First-principles data

SevenNet-l3i5 (machine-learned potential) predicts that Ba3ScAlO6 (Cmmm) has a transverse elastic wave velocity in the polycrystal of 2.994 km s⁻¹ and a Debye temperature from elastic constants of 392.6 K.
DFT (PBEsol) predicts that UAg2Si2 (I4/mmm) has a transverse elastic wave velocity in the polycrystal of 2.285 km s⁻¹ and a Debye temperature from elastic constants of 292.7 K.
DFT (PBEsol) gives Pu2Au2In (P4/mbm) (remark: not the ground state) a transverse elastic wave velocity in the polycrystal of 1.422 km s⁻¹ and a Debye temperature from elastic constants of 166.1 K.
DFT (PBEsol) gives Sc4CoCu3 (P4/mmm) a transverse elastic wave velocity in the polycrystal of 2.836 km s⁻¹ and a Debye temperature from elastic constants of 374.4 K.
DFT (PBEsol) gives Eu4MgIn3 (R-3m) (lattice fixed to that of Ca4MgIn3) a transverse elastic wave velocity in the polycrystal of 1.664 km s⁻¹ and a Debye temperature from elastic constants of 182.8 K.
DFT (PBEsol) gives Pd5Co2Sn (I4/mmm) a transverse elastic wave velocity in the polycrystal of 2.463 km s⁻¹ and a Debye temperature from elastic constants of 339.9 K.
DFT (r2SCAN) gives MgAgGaSe3 (Cm) a transverse elastic wave velocity in the polycrystal of 1.840 km s⁻¹ and a Debye temperature from elastic constants of 210.0 K.
hybrid DFT (HSE06) gives CaLaGaGe (Amm2) (on the lattice of CaLaGaSi) a transverse elastic wave velocity in the polycrystal of 2.756 km s⁻¹ and a Debye temperature from elastic constants of 306.4 K.
DFT (r2SCAN) gives V2NbCo3 (P4/mmm) (remark: doubtful: it relaxed to a cell whose proportions differ from the given one's by over 8%) a transverse elastic wave velocity in the polycrystal of 3.374 km s⁻¹ and a Debye temperature from elastic constants of 478.7 K.
PET-OMat-S (machine-learned potential) gives AgCd2AlSe4 (P1) (P1 atomic arrangement with 58% mixed pairs) a transverse elastic wave velocity in the polycrystal of 1.699 km s⁻¹ and a Debye temperature from elastic constants of 187.8 K.
MACE-MPA-0 (machine-learned potential) predicts that InGaAlN3 (I212121) has a transverse elastic wave velocity in the polycrystal of 3.875 km s⁻¹ and a Debye temperature from elastic constants of 553.5 K.
DFT (r2SCAN) predicts that CsMg3CdP3 (Pmm2) has a transverse elastic wave velocity in the polycrystal of 2.518 km s⁻¹ and a Debye temperature from elastic constants of 282.6 K.
PET-OMat-S (machine-learned potential) predicts that Ti2RhNiAg2Al2 (Fmm2) has a transverse elastic wave velocity in the polycrystal of 2.029 km s⁻¹ and a Debye temperature from elastic constants of 274.8 K.
MACE-MPA-0 (machine-learned potential) gives CrGaF6 (P3) a transverse elastic wave velocity in the polycrystal of 3.506 km s⁻¹ and a Debye temperature from elastic constants of 485.7 K.
DFT (PBEsol) predicts that Be2Cd2Se3Te (C2) has a transverse elastic wave velocity in the polycrystal of 2.234 km s⁻¹ and a Debye temperature from elastic constants of 261.1 K.
PET-MAD-S 1.6 (machine-learned potential) gives BeZnPb2As4 (P1) a transverse elastic wave velocity in the polycrystal of 2.187 km s⁻¹ and a Debye temperature from elastic constants of 247.4 K.
DFT (r2SCAN) gives CuCoBr2I2 (P1) a transverse elastic wave velocity in the polycrystal of 0.991 km s⁻¹ and a Debye temperature from elastic constants of 102.9 K.
DFT (r2SCAN) predicts that Ti2Co4Al3 (P-3m1) has a transverse elastic wave velocity in the polycrystal of 3.829 km s⁻¹ and a Debye temperature from elastic constants of 541.6 K.
DFT (r2SCAN) predicts that UPdSn (P6/mmm) has a transverse elastic wave velocity in the polycrystal of 2.051 km s⁻¹ and a Debye temperature from elastic constants of 249.3 K.
r²SCAN+D3(BJ) gives SeO2 (Fm-3m) a transverse elastic wave velocity in the polycrystal of 3.269 km s⁻¹ and a Debye temperature from elastic constants of 498.1 K.
MACE-MPA-0 (machine-learned potential) predicts that Ta4WMo3 (Fmmm) has a transverse elastic wave velocity in the polycrystal of 2.350 km s⁻¹ and a Debye temperature from elastic constants of 307.0 K.
DFT (PBEsol) predicts that Ru3Pt (Imm2) has a transverse elastic wave velocity in the polycrystal of 3.215 km s⁻¹ and a Debye temperature from elastic constants of 446.3 K.
DFT (PBEsol) gives Co3Pt4Cu5 (P3m1) (lattice fixed to that of Co3Ag4Cu5) a transverse elastic wave velocity in the polycrystal of 2.279 km s⁻¹ and a Debye temperature from elastic constants of 323.3 K.
hybrid DFT (HSE06) predicts that Eu2InBi5 (I4/mmm) (remark: not the ground state) has a transverse elastic wave velocity in the polycrystal of 1.235 km s⁻¹ and a Debye temperature from elastic constants of 132.0 K.
DFT (PBEsol) gives UAsSe (P4/nmm) a transverse elastic wave velocity in the polycrystal of 2.264 km s⁻¹ and a Debye temperature from elastic constants of 272.3 K.
DFT (r2SCAN) predicts that Ni4Sn (R-3m) has a transverse elastic wave velocity in the polycrystal of 2.237 km s⁻¹ and a Debye temperature from elastic constants of 317.6 K.
SevenNet-0 (machine-learned potential) gives Cu2AlBS4 (P1) a transverse elastic wave velocity in the polycrystal of 2.951 km s⁻¹ and a Debye temperature from elastic constants of 388.3 K.
PET-MAD-S 1.6 (machine-learned potential) predicts that IrSnTe4 (C2) has a transverse elastic wave velocity in the polycrystal of 1.411 km s⁻¹ and a Debye temperature from elastic constants of 154.4 K.
PET-OMat-S (machine-learned potential) predicts that Cs2NaLi2Br5 (P1) (P1 order) has a transverse elastic wave velocity in the polycrystal of 1.288 km s⁻¹ and a Debye temperature from elastic constants of 131.6 K.
DFT (r2SCAN) predicts that Mn5Rh (P4/mmm) has a transverse elastic wave velocity in the polycrystal of 2.619 km s⁻¹ and a Debye temperature from elastic constants of 350.6 K.
DFT (PBEsol) gives TaWCo9Cu (R3m) a transverse elastic wave velocity in the polycrystal of 3.058 km s⁻¹ and a Debye temperature from elastic constants of 454.6 K.
PET-OMAD-S+D3(BJ) (machine-learned potential) predicts that CsSnBiBr6 (P-31m) has a transverse elastic wave velocity in the polycrystal of 0.618 km s⁻¹ and a Debye temperature from elastic constants of 63.16 K.